DFT results

At the GGA-PBEsol level, the band of the antisymmetric C-H stretch of CH3 bonded to Si (6 modes per cell) at the reacting site after the step N-H* + SiMe3(NMe2) → N-SiMe3* + HNMe2 on a-Si₃N₄ surface (4.3 NH₂ nm⁻², 4.3 NH nm⁻²) (1.2 nm² surface cell) (remark: not checked against measurements; one small patch, and a learned potential made the glass; the product may have lower forms) shows an infrared intensity per cell for polarization perpendicular to the surface of 22 km/mol.
According to harmonic transition-state theory on optB88-vdW//rev-vdW-DF2, HCOOH(ads) → CHOH(ads) + O(ads) on Me-amd-precovered (3.1 nm⁻²) Ru(0001) (1.59 nm² cell, Me-amd: N,N'-dimethylacetamidinate) (remark: the same calculation in rev-vdW-DF2 missed its lab check on clean surfaces' barriers) has a log₁₀ of the forward rate constant k_f (s⁻¹) at 200 °C of 3.0, a log₁₀ of the forward rate constant k_f (s⁻¹) at 300 °C of 4.5, a log₁₀ of the forward rate constant k_f (s⁻¹) at 400 °C of 5.6 and a log10 of the reactive uptake coefficient at 300 °C, excluding site blocking by the layer of -7.0.